{"formula": "Al2Pt3La (110) surface", "sg": "Cmcm", "case": "thickness t = 19.0 Å", "xc": "HSE06", "work function [eV]": 3.62}
{"formula": "Ga2Mg5Ca (100) surface", "sg": "Immm", "case": "thickness t = 10.1 Å", "xc": "PBEsol", "work function [eV]": 3.46}
{"formula": "SnZn2As3 (010) surface", "sg": "Cc", "case": "thickness t = 12.2 Å", "xc": "LDA", "work function [eV]": 5.24}
{"formula": "AgP2F12", "sg": "P-1", "case": "two-dimensional (2D) nanosheet, 1L nanosheet", "xc": "HSE06+D3(BJ)", "work function [eV]": 10.34}
{"formula": "Ni2Co4Ir (11-20) surface", "sg": "R3m", "case": "thickness t = 3.8 Å", "xc": "PBEsol", "work function [eV]": 4.64}
{"formula": "In5PAs4", "sg": "I4/mmm", "case": "(110) surface, 11.2 Å film", "xc": "PBEsol", "work function [eV]": 4.61}
{"formula": "Cu4Zr3Sc (110) surface", "sg": "P4/mmm", "case": "thickness t = 6.8 Å", "xc": "optB88-vdW", "work function [eV]": 3.88}
{"formula": "GaPdF6 (010) surface", "sg": "P-1", "case": "thickness t = 3.7 Å", "xc": "r2SCAN+SOC", "work function [eV]": 9.76}
{"formula": "Sc4Rh2NiGa", "sg": "R-3m", "case": "(10-10) surface, 5.2 Å film", "xc": "HSE06", "work function [eV]": 3.33}
{"formula": "Ni2Fe (001) surface", "sg": "Cmcm", "case": "thickness t = 5.2 Å", "xc": "PBEsol", "work function [eV]": 4.88}
{"formula": "Ti6C5 (110) surface", "sg": "C2/m", "case": "thickness t = 8.7 Å", "xc": "PBEsol", "work function [eV]": 2.78}
{"formula": "AlY8 (100) surface", "sg": "I4/mmm", "case": "thickness t = 10.4 Å", "xc": "AM05", "work function [eV]": 2.14}
{"formula": "TiScGe4", "case": "thin (010)-oriented layer, roughly 9 angstroms thick, using the ordered phase's crystallographic axes, outermost scandium atoms replaced by lutetium", "xc": "HSE06", "work function [eV]": 4.31}
{"formula": "Co2PtCu2", "sg": "Immm", "case": "(110) surface, 8.4 Å film", "xc": "optPBE-vdW", "work function [eV]": 5.23}
{"formula": "YAu2", "sg": "I4/mmm", "case": "(001) surface, 8.9 Å film", "xc": "HSE06", "work function [eV]": 4.67}
{"formula": "ordered Sr0.5Ca0.5Ga", "case": "thin (010)-oriented layer, roughly 8 angstroms thick, using the ordered phase's crystallographic axes, outermost calcium atoms replaced by barium", "xc": "HSE06", "remark": "doubtful: this k-mesh is coarse for a metal", "work function [eV]": 2.38}